Calculated properties

[transition-state theory with Eckart tunneling on r2SCAN-D4//ωB97X-D3(BJ)] gas-phase abstraction SiH(N(CH3)2)3 + CH3 → SiH(N(CH2)(CH3))(N(CH3)2)2 + CH4: base-10 logarithm of the limiting high-pressure rate constant k∞ in cm³ molecule⁻¹ s⁻¹ at 100 °C = -15.2, base-10 logarithm of the limiting high-pressure rate constant k∞ in cm³ molecule⁻¹ s⁻¹ at 200 °C = -14.8, base-10 logarithm of the limiting high-pressure rate constant k∞ in cm³ molecule⁻¹ s⁻¹ at 300 °C = -14.5, base-10 logarithm of the limiting high-pressure rate constant k∞ in cm³ molecule⁻¹ s⁻¹ at 400 °C = -14.3
[transition-state theory with Eckart tunneling on r2SCAN-D4//ωB97X-D3(BJ)] the gas-phase protolysis MoF5 + N2H4 → Mo(NH2NH)F4 + HF (remark: the same calculation in ωB97M-V missed its lab check on rates; overstated, as the saddle lies below the reactants): base-10 logarithm of the limiting high-pressure rate constant k∞ in cm³ molecule⁻¹ s⁻¹ at 100 °C = -9.4, base-10 logarithm of the limiting high-pressure rate constant k∞ in cm³ molecule⁻¹ s⁻¹ at 200 °C = -9.7, base-10 logarithm of the limiting high-pressure rate constant k∞ in cm³ molecule⁻¹ s⁻¹ at 300 °C = -10.5, base-10 logarithm of the limiting high-pressure rate constant k∞ in cm³ molecule⁻¹ s⁻¹ at 400 °C = -11.1